- a-In–Ga–Zn–O with cation ratio In:Ga:Zn = 1:1:2, In atom (neighbours O at 2.06, 2.15, 2.19, 2.23, 2.25 and 2.34 Å; nearest metal Zn at 3.01 Å; 4.73 Å from the defect) at an O vacancy (charge +1; the missing O was bonded to 2 In and 2 Zn; nearest metals In at 2.0 Å, Zn at 2.0 Å, In at 2.5 Å, Zn at 2.6 Å and Zn at 3.5 Å): HSE06 on r2SCAN geometries (remark: not checked against measurements; a learned potential made the glass; this method's Ga and In couplings were 30 to 70% too small in two measured radicals; the isotropic part lacks core polarization; this form is never the stable one in HSE06) isotropic hyperfine constant A_iso of ¹¹⁵In 51.0 MHz, ¹¹⁵In hyperfine coupling tensor principal component (smallest in magnitude) 50.4 MHz, principal ¹¹⁵In hyperfine coupling constant of intermediate magnitude 50.5 MHz, ¹¹⁵In HFCC (largest-magnitude principal component) 52.2 MHz
- a-Si₃N₄ with 4.3 NH₂/nm² and 4.3 NH/nm², reaction N-H* + Ru(tmm)(CO)3 → N-Ru(CO)3(tmm·H)* (Ru(tmm)(CO)3 = tricarbonyl(trimethylenemethane)ruthenium) at a full inhibitor layer of acetylacetone (enol) (bound by Hacac + NH2* → C5H7O2* + NH3; 3.4 per nm²), less one molecule per cell,, 1.16 nm² cell: optB88-vdW//r2SCAN+rVV10 (remark: not checked against measurements; its edge-sharing tetrahedra may be unusually reactive; one patch of a glass that a learned potential made; the slab has a lower form) apparent barrier (transition state vs. separated reactants) 1.87 eV, activation energy Ea referenced to the adsorbed state 2.77 eV, transition-state energy difference between the inhibited and uninhibited surfaces (inhibited − uninhibited, each at its best site) 1.73 eV
- gaseous Mo(NtBu)2(NH2)2, name: diamidobis(tert-butylimido)molybdenum: binary-encounter-Bethe (BEB) theory on Hartree-Fock orbitals with an ωB97M-V threshold (remark: not checked against measurements; Hartree-Fock's electronic state may differ from DFT's) Maxwellian electron-impact ionization rate coefficient at Te = 2 eV 8.4e-16 m³/s, Maxwellian electron-impact ionization rate coefficient at Te = 3 eV 6.4e-15 m³/s, Maxwellian electron-impact ionization rate coefficient at Te = 5 eV 4.2e-14 m³/s, Maxwellian electron-impact ionization rate coefficient at Te = 10 eV 2.2e-13 m³/s
- the reaction cod* → cyclo[CCH2CH2CHCHCH2CH2CH]* + H* on Al-terminated θ-CuAl2(001), cod: 1,5-cyclooctadiene: r2SCAN+rVV10//rev-vdW-DF2 (remark: the same calculation in rev-vdW-DF2 missed its lab check) forward activation barrier from the adsorbed reactant 1.35 eV, transition-state energy relative to the gas-phase reactant -0.12 eV
- wet-etch step in which aqueous F⁻ breaks the Si-O bond of SiH₃-OSiH₃ (a cluster representing HSQ), 3 further explicit waters, etchant at 1 mol/L, associative path: ωB97M-V/C-PCM//B3LYP-D4 (remark: this method missed its lab check; the change with temperature is unreliable; rough, as its top isn't a saddle) log10 k (Eyring, per bond, k in s⁻¹, 80 °C, 1 M etchant) 1.4
- NdGaO₃ with the perovskite structure, stress-free, space group Pnma, pseudocubic axes a ≤ b ≤ c, single domain at 0 K and fixed strain: PBEsol (remark: not checked against measurements) effective dielectric constant along the c axis over a ±1 MV/cm field range 20.9, c-axis induced polarization at E = 1 MV/cm 1.76 μC cm⁻², ESD at 1 MV/cm along c 0.88 J/cm³
- gaseous GaEtCl2⁻, doublet, anion of: dichloro(ethyl)gallium: ωB97X-D3(BJ) stockholder (Hirshfeld) charge on Ga 0.12 e, net Hirshfeld charge on the Et ligand -0.31 e, Hirshfeld (stockholder) charge of each Cl atom -0.40 e, net Hirshfeld spin population at the Ga site 0.70, Hirshfeld spin pop. on Et 0.15, unpaired spin population on each chlorine from Hirshfeld analysis 0.08
- I atom transfer from adsorbed AlHI₂ to the Al-terminated Al₃Ta(110) surface, leaving AlHI*: rev-vdW-DF2 Al–I distance in the transition state, breaking bond 3.48 angstrom, imaginary frequency of the transition state (magnitude, rigid slab) 28 1/cm, net Bader charge on the adsorbate in the activated complex -1.12 e, ΔE_ZPE‡ for the forward reaction -0.02 eV
- ZrSiO4 (I41/amd), vacancy of O, charge -1, spin 1/2, about Cs symmetry, nucleus: O with 1 Si at 1.61 Å and 2 Zr at 2.20 to 2.21 Å, 2.21 Å from the atom with the most spin, mean of 2 alike: DD-PBE0 on HSE06 geometries (remark: the sign means little, as η is near 1) eQV_zz/h at the ¹⁷O nucleus -2.82 MHz
- pristine (1̄11) facet of m-HfO₂, reacted HF (split into F (on Hf) and H (on O)), coverage 0.76 per nm²: r2SCAN on r2SCAN+rVV10 geometries (remark: other products may be lower) ΔE_vac relative to the adsorbate-free surface 0.13 eV
- amorphous InGaZnO4, Ga atom (bonded to 4 O; to 5 O without the defect; 2.29 Å from the defect) at an O vacancy (charge 0; the missing O was bonded to 1 In and 3 Ga; nearest metals Ga at 1.8 Å, Ga at 2.3 Å, Ga at 2.3 Å, In at 2.4 Å and Ga at 3.6 Å): r²SCAN (remark: such values missed their lab check; a learned potential made the glass; it may ionize in a larger cell) ⁷¹Ga C_Q 29.8 MHz, η (EFG) 0.15
- single Mo adatom on Ru(0001) with Si in a quarter of its top layer: transition-state theory on RPBE with PBEsol's prefactor (remark: not checked against measurements; the added element's arrangement is assumed) adatom hop rate per path along the easy diffusion direction at 25 °C 800 s⁻¹, adatom hop rate per path along the easy diffusion direction at 100 °C 70000 s⁻¹, adatom hop rate per path along the easy diffusion direction at 250 °C 1.2e+07 s⁻¹, adatom hop rate per path along the easy diffusion direction at 400 °C 2e+08 s⁻¹
- a-In–Ga–Zn–O with cation ratio In:Ga:Zn = 2:3:1, O atom (bonded to 1 In and 2 Ga; 1.86 Å from the defect) at interstitial H (charge +1; as a hydroxyl; nearest metals Ga at 2.6 Å, In at 2.6 Å, Ga at 2.7 Å, In at 2.8 Å and In at 3.0 Å): r²SCAN (remark: such values missed their lab check; a learned potential made the glass; the sign means little, as η is near 1) C_Q (e²qQ/h) of ¹⁷O -4.12 MHz, η (EFG) 1
- pyrrolidine adsorbed on bare Cu(111), coverage 1.14 per nm², intact: r2SCAN+rVV10 (remark: this method missed its lab check) ΔE_ads (negative means binding) -1.24 eV
- gaseous AgI, name: silver monoiodide: r2SCAN-D4//ωB97X-D3(BJ) (remark: not checked against measurements; includes a large, rough spin-orbit shift) ionization energy (adiabatic) 8.68 eV
- amorphous MoO₃ with an OH density of 4.1 nm⁻², as a model of native Mo oxide, reaction [C4H9O3P]H* + HfCl4 → [C4H9O3P]HfCl3* + HCl at a full inhibitor layer of butylphosphonic acid (bound by BuPO3H2 + OH* → PC4H10O3* + H2O; 3.4 per nm²), 1.46 nm² cell, gas at 10 Pa: transition-state theory on rev-vdW-DF2//r2SCAN+rVV10 (remark: not checked against measurements; a chelated product may be lower; from a constrained structure, not a true saddle; one patch of a glass that a learned potential made; with estimated vibrations) common logarithm of the rate coefficient for the reverse process (per second) at 250 °C 10.4